| formula | system | theory | remark | result |
|---|---|---|---|---|
| O vacancy with added NH near the a-Al2O3/a-InGaZnO4 interface | 0.2 Å from interface 1 on the amorphous InGaZnO4 side | HSE06 hybrid DFT | one site in one model; the passivant doesn't stay bonded at the defect | net spin moment of the cell at charge +4 2 Bohr magnetons; Hirshfeld spin population of the most spin-polarized atom, N, charge state +4 0.86 Bohr magnetons |
| interstitial O near the interface of amorphous HfO2 on amorphous InGaZn4O7 | 2.8 Å into the amorphous InGaZn4O7 from interface 1, bonded to 1 In + 1 O + 1 Zn at charge +1, bonded to 1 Ga + 3 Zn at charge -2 | HSE06 hybrid DFT | one site in one model; the defect moves or rebonds away from this site; its depth differs with its charge | net spin moment of the cell at charge -1 1 Bohr magnetons; shortest bond length of the O atom, to Ga, charge state -1 1.793 Å; IAO charge of the O atom, charge state -1 -1.14 e; Hirshfeld spin population of the most spin-polarized atom, O, charge state -1 0.77 Bohr magnetons |
| Si_C defect near the polar-face SiO2/4H-SiC interface | depth 5.8 Å in 4H-SiC from interface 2, C-face (000-1) 4H-SiC/SiO2, 4-fold Si-coordinated site | HSE06 hybrid DFT | one site in one model | net spin moment of the cell at charge +2 0.00 Bohr magnetons; shortest bond distance from the Si atom, to a neighboring Si, charge state +2 2.177 Å; IAO charge of the Si atom, charge state +2 -0.01 e |
| oxygen vacancy near the a-Al2O3/a-InGa3Zn2O8 interface | d = 0.8 Å from interface 2 into a-InGa3Zn2O8, first shell 1 Al / 2 Ga | HSE06 hybrid DFT | one site in one model | net spin moment of the cell at charge +2 0.00 Bohr magnetons; shortest Ga···Ga separation across the vacancy, charge state +2 3.34 Å |
| interstitial H atom in the vicinity of the a-HfO2/a-InGa3Zn2O8 interface | host a-HfO2, depth from interface 2: 3.8 Å, bonded neighbors: 1 O at q = +1, 3 Hf at q = -1 | HSE06 hybrid DFT | one site in one model | net spin moment of the cell at charge 0 1 Bohr magnetons; shortest bond length of the H atom, to Hf, charge state 0 2.272 Å; IAO charge of the H atom, charge state 0 0.01 e; Hirshfeld spin population of the most spin-polarized atom, H, charge state 0 0.40 Bohr magnetons |
| Si vacancy near the Si4O5N2/Si(001) interface | depth 5.0 Å in Si (interface 2), site coordinated by 4 Si | HSE06 hybrid DFT | one site in one model | net spin moment of the cell at charge +1 1 Bohr magnetons; shortest Si···Si separation across the vacancy, charge state +1 2.58 Å; Hirshfeld spin population of the most spin-polarized atom, Si, charge state +1 0.43 Bohr magnetons |
| unsaturated bond on a Si atom bonded to three O atoms, close to the interface of SiO2 on Si0.75Ge0.25(110) strained to match Si | 4.3 Å from interface 2 on the amorphous SiO2 side | HSE06 hybrid DFT | one site in one model | net spin moment of the cell at charge +1 0.00 Bohr magnetons; shortest bond length of the Si atom, to O, charge state +1 1.567 Å; IAO charge of the Si atom, charge state +1 1.84 e |
| N adatom on freestanding monolayer 1T-SnS2 | - | HSE06 hybrid DFT | the same atoms are lower as another defect; such sites, shapes and spins missed their lab check | total magnetic moment (spin only) in charge state +2 1 Bohr magnetons; nearest-neighbour N–S distance in charge state +2 1.65 Å; z(N) − z(outer atomic plane), charge state q = +2 1.01 Å; Q_B(N) at q = +2 -1.14 e; nearest-neighbour N–S distance in charge state +1 1.51 Å; z(N) − z(outer atomic plane), charge state q = +1 0.46 Å |
| O vacancy near the interface of HfO2/SiO2 on the Si(110) substrate | 2.9 Å from interface 2 (first SiO2/HfO2 interface), on the a-HfO2 side, 4 Hf in the site's coordination shell | HSE06 hybrid DFT | one site in one model | net spin moment of the cell at charge +1 1 Bohr magnetons; shortest Hf···Hf separation across the vacancy, charge state +1 3.54 Å; Hirshfeld spin population of the most spin-polarized atom, Hf, charge state +1 0.31 Bohr magnetons |
| interstitial H defect in the near-interface region of an Al2O3/4H-SiC(0001) stack | 4.8 Å into the 4H-SiC from interface 2, the C face, (000-1), of 4H-SiC against Al2O3, bonded to 1 C + 1 Si at charge +1, bonded to 3 Si at charge -1 | HSE06 hybrid DFT | one site in one model | net spin moment of the cell at charge +1 0.00 Bohr magnetons; shortest bond length of the H atom, to C, charge state +1 1.11 Å; IAO charge of the H atom, charge state +1 0.26 e |
| interstitial H near the interface of SiO2 on Si(001) (model 2) | 0.1 Å into the Si from interface 2, bonded to 2 Si at charge +1, bonded to 1 Si at charge -1 | HSE06 hybrid DFT | one site in one model | net spin moment of the cell at charge 0 1 Bohr magnetons; shortest bond length of the H atom, to Si, charge state 0 1.499 Å; IAO charge of the H atom, charge state 0 -0.17 e; Hirshfeld spin population of the most spin-polarized atom, Si, charge state 0 0.54 Bohr magnetons |
| V_O with added N near the a-HfO2/a-In2O3 interface | 2.4 Å from interface 1 on the amorphous In2O3 side | HSE06 hybrid DFT | one site in one model | net spin moment of the cell at charge +3 2 Bohr magnetons; shortest bond length of the N atom, to O, charge state +3 1.229 Å; IAO charge of the N atom, charge state +3 -0.16 e; Hirshfeld spin population of the most spin-polarized atom, N, charge state +3 0.96 Bohr magnetons |
| interstitial H near the interface of Si3N4 on the polar faces of GaN | 5.4 Å into the GaN from interface 2, the N face, (000-1), of GaN against Si3N4, bonded to 1 Ga + 1 N at charge +1, bonded to 3 Ga at charge -1 | HSE06 hybrid DFT | one site in one model; the H stays a proton, with its electrons on the stack's own atoms | net spin moment of the cell at charge 0 1 Bohr magnetons; shortest bond length of the H atom, to N, charge state 0 1.042 Å; IAO charge of the H atom, charge state 0 0.20 e; Hirshfeld spin population of the most spin-polarized atom, Ga, charge state 0 0.29 Bohr magnetons |
| missing Sn atom in free-standing puckered monolayer SnSe | - | HSE06 hybrid DFT | such sites, shapes and spins missed their lab check | total magnetic moment (spin only) in charge state +2 0.0 Bohr magnetons; total magnetic moment (spin only) in charge state +1 1 Bohr magnetons; total magnetic moment (spin only) in charge state 0 0.0 Bohr magnetons; total magnetic moment (spin only) in charge state -2 0.0 Bohr magnetons |
| vanadium-substituted Mo site in free-standing monolayer 2H-MoS2 | - | HSE06 hybrid DFT | such sites, shapes and spins missed their lab check | total magnetic moment (spin only) in charge state +1 2 Bohr magnetons; nearest-neighbour V–S distance in charge state +1 2.34 Å; Q_B(V) at q = +1 1.47 e; total magnetic moment (spin only) in charge state 0 1 Bohr magnetons; nearest-neighbour V–S distance in charge state 0 2.32 Å; Q_B(V) at q = 0 1.47 e |
| V_O with added N near the a-SiO2/a-InGaZnO4 interface | 0.3 Å from interface 1 on the amorphous SiO2 side | HSE06 hybrid DFT | one site in one model | net spin moment of the cell at charge 0 1 Bohr magnetons; shortest bond length of the N atom, to Si, charge state 0 1.733 Å; IAO charge of the N atom, charge state 0 -0.87 e; Hirshfeld spin population of the most spin-polarized atom, N, charge state 0 0.77 Bohr magnetons |
| one Xe atom on free-standing graphene with a ten-atom hole (two fused rings) whose 8 rim atoms each carry one H | physisorbed | r²SCAN+rVV10 | - | M_tot (spin) 0.00 Bohr magnetons |
| Bi adatom on free-standing penta-PdSe2 monolayer | - | HSE06 hybrid DFT | such sites, shapes and spins missed their lab check | total magnetic moment (spin only) in charge state +1 0.0 Bohr magnetons; nearest-neighbour Bi–Se distance in charge state +1 2.64 Å; z(Bi) − z(outer atomic plane), charge state q = +1 0.79 Å; Q_B(Bi) at q = +1 1.04 e; total magnetic moment (spin only) in charge state 0 1 Bohr magnetons; nearest-neighbour Bi–Se distance in charge state 0 2.64 Å |
| one CH4 molecule on freestanding N-doped porous graphene (pore of one missing six-atom ring, 6 substitutional N atoms at the rim) | physisorbed | r²SCAN+rVV10 | the molecule can also react with the sheet | M_tot (spin) 0.00 Bohr magnetons |
| one extra La atom in amorphous SiC:H containing 42% H | total cell charge +3, mean over cells of the lowest-energy site | r2SCAN meta-GGA | the glass is a bond-switching model | total spin moment of the cell 0 Bohr magnetons |
| one NO molecule on a freestanding h-BN monolayer with one hydrogen-passivated nanopore (a six-atom hexagon removed, 6 rim atoms, one H per rim atom) | physisorbed | HSE06-D3(BJ) on r²SCAN+rVV10 geometries | the molecule can also react with the sheet | M_tot (spin) 1 Bohr magnetons; calculated E_g at Γ (72-atom periodic sheet) 2.81 eV |
| interstitial H near the interface of orthorhombic Hf0.5Zr0.5O2(100) on amorphous Al2O3 | 2.5 Å into the amorphous Al2O3 from interface 2, bonded to 1 O at charge +1, bonded to 2 Al at charge -1 | HSE06 hybrid DFT | one site in one model | net spin moment of the cell at charge 0 1 Bohr magnetons; shortest bond length of the H atom, to Al, charge state 0 1.869 Å; IAO charge of the H atom, charge state 0 0.04 e; Hirshfeld spin population of the most spin-polarized atom, H, charge state 0 0.39 Bohr magnetons |
| interstitial H near the interface of Hf0.5Zr0.5O2/SiO2 on Si(001) | 0.3 Å into the amorphous SiO2 from interface 4, the lower (001) face of Si against SiO2, bonded to 1 O at charge +1, bonded to 1 Si at charge -1 | HSE06 hybrid DFT | one site in one model | net spin moment of the cell at charge 0 1 Bohr magnetons; shortest bond length of the H atom, to Si, charge state 0 1.55 Å; IAO charge of the H atom, charge state 0 -0.13 e; Hirshfeld spin population of the most spin-polarized atom, Si, charge state 0 0.24 Bohr magnetons |
| one H atom on pristine 2D SiO2 (freestanding hexagonal bilayer) | in its as-landed position | RPBE-D3(0) on r²SCAN+rVV10 geometries | - | M_tot (spin) 1 Bohr magnetons |